Simulation summary

CuPt-ordered Ga2PAs (space group R3m)
functional: PBE
volume: 22.6 Å³ per atom

Mg2Cd2HgTeSe4 (space group C2), (100) surface, 14.5 Å film
functional: r2SCAN
remark: doubtful: the cells may differ in a second way, such as a distortion that only some of them made, so their differences needn't come from the stated change
calculated band gap: 1.31 eV

In5GaTe3Se3 (space group Cm)
functional: r2SCAN+D3(BJ)
lattice constant a: 7.163 Å
lattice constant b: 12.34 Å
lattice constant c: 8.964 Å
density: 5.471 g/cm³
mean distance to the nearest neighbour: 2.637 Å
β of the conventional cell: 104.4 °

MgZn2O3 (space group P3m1), (11-20) surface plane, 4.9 Å thick film
functional: PBE+D3(BJ)
ionization potential: 5.65 eV

alpha-thorium disilicide, neutral thorium vacancy, Th-rich limit, 30-atom supercell
functional: PET-MAD-S 1.6 (machine-learned potential)
defect formation energy: 3.77 eV

tetragonal cesium bifluoride
functional: HSE06@PBE
calculated widest gap near the Fermi level: 8.596 eV
calculated gap between filled and empty levels: 8.596 eV

Zn2SnGeO6 (space group R3)
functional: SevenNet-0 (machine-learned potential)
energy of formation: -1.56 eV per atom

Na6S5O (space group P31m)
functional: r2SCAN
lattice constant a: 7.416 Å
lattice constant c: 5.291 Å

WMo2Si6 (space group C222), neutral tungsten antisite on the molybdenum site, 36-atom cell, μi = μi(pure element)
functional: LDA
remark: doubtful: it includes the strain energy of another functional's geometry
defect formation energy: 0.57 eV

vanadium disilicide (space group P3112), substitutional bismuth impurity at the silicon site, 1 of 18 replaced
functional: r2SCAN
lattice constant a: 4.601 Å
lattice constant c: 6.404 Å
mean distance from the doped site to its 10 nearest neighbours: 2.711 Å
change in volume per atom: 4.427 %

CdO (space group F-43m), (110) surface, 9.0 Å film
functional: HSE06+D3(BJ)
electron affinity: 4.89 eV

Al2SbP (space group R3m), (11-20) surface plane, 4.1 Å thick film
functional: HSE06
calculated smallest direct gap: 2.632 eV

In2Ga2SSe3 (space group P3m1)
functional: PET-OMAD-S+D3(BJ) (machine-learned potential)
volume: 24.4 Å³ per atom

GdCoNi4 (space group Cmmm)
functional: PET-OMat-S (machine-learned potential)
shear modulus (Hill average): 66.15 GPa
Young's modulus (Hill average): 171.4 GPa
highest zone-centre vibration of the computed cell: 300.0 cm⁻¹
energy of mixing from GdCo5 and GdNi5 in the P6/mmm structure: 11.95 meV/atom
Poisson's ratio (Hill average): 0.295
longitudinal speed of sound in a polycrystal: 5.002 km/s

GaAlSb2 (space group P3m1)
functional: SevenNet-0+D3(BJ) (machine-learned potential)
energy of formation: -0.09 eV per atom

ScAlN2 (space group P-6m2)
functional: LDA
energy of formation: -1.75 eV per atom

SnGe (space group F-43m)
functional: PBE
energy of formation: 0.03 eV per atom

InGa5Te5Se (space group Cm), 2D form, 1L
functional: HSE06@PBE
calculated smallest direct gap: 1.936 eV

BSbO4 (space group I-4), (100) surface plane, 12.0 Å thick film
functional: HSE06@PBE
calculated smallest direct gap: 4.439 eV

iron palladium (space group R-3m), (10-10) surface plane, 4.6 Å thick film
functional: PBEsol
mean distance to the nearest neighbour: 2.458 Å
distance between the film's outermost nuclei: 3.491 Å
shortest distance between two atoms: 2.349 Å

Sn2GeSi (space group C2/m)
functional: PET-OMAD-S (machine-learned potential)
elastic Debye temperature: 236.3 K

Ti3Ag (space group Pm-3m), (111) surface plane, 4.7 Å thick film
functional: r2SCAN
work function: 4.14 eV

Al8P4Sb3As (space group R3m), neutral aluminum antisite on the phosphorus site (site 2 of 2), 32-atom host supercell
functional: PBEsol
remark: doubtful: the moment doesn't fit the electron count, so bands are partly filled on this k-mesh
net spin moment of the cell: 1.559 μB
largest spin moment on one atom: 0.118 μB

Cu3Au-type PtCu3, substitutional lead impurity at the platinum site, x_Pb = 25%
functional: PBEsol
density of states within about 0.4 eV of the Fermi level: 0.279 states/eV per atom

Sn2GeSeTe2 (space group P3m1)
functional: LDA
remark: doubtful
hole mass (harmonic mean over directions): 0.326 m_e

HfZrSi2O8 (space group I-4m2), substitutional germanium impurity at the silicon site (site 1 of 2), 1 of 6 replaced
functional: SevenNet-0 (machine-learned potential)
substitution energy: 3.76 eV

indium(I) iodide (space group Cmcm), (001) surface plane, 7.0 Å thick film
functional: HSE06
calculated smallest direct gap: 2.337 eV

Cd2PCl (space group P3m1), (11-20) surface plane, 4.3 Å thick film
functional: PBEsol
ionization potential: 5.72 eV

Mo4Se5S3 (space group Cm)
functional: r2SCAN+D3(BJ)
volume: 19.6 Å³ per atom

W5Ge3 (space group P63/mcm)
functional: r2SCAN
density of states within about 0.4 eV of the Fermi level: 0.668 states/eV per atom

Ge3Si3N8 (space group Pm)
functional: LDA
energy of formation: -0.96 eV per atom

H2P2ZrO6 (space group P-3m1)
functional: rVV10
calculated band gap: 4.26 eV